Simulation summary

When a (11-20)-oriented surface of Mg$_{6}$Ir$_{2}$Ag in P-3m1 (4.5 Å thin film) is calculated with GGA-PBEsol, the surface formation energy is 0.93 J m⁻².
When the (100) surface of V3Mo8 in C2/m (14.1 Å film) is calculated with HSE06 hybrid DFT (remark: doubtful: it includes the strain energy of another functional's geometry), the surface formation energy is 3.50 J m⁻².
When a (0 0 1)-oriented surface of ordered Mg$_{0.5}$Hg$_{0.5}$O in C2/c (5.3 Å thin film) is calculated with GGA-PBEsol, the surface formation energy is 0.38 J m⁻².
When a (1 0 1)-oriented surface of Mg$_{2}$Sc$_{2}$Ir$_{4}$B in I4/mmm (14.0 Å thin film) is calculated with GAM (remark: doubtful: it includes the strain energy of another functional's geometry), the surface formation energy is 1.60 J m⁻².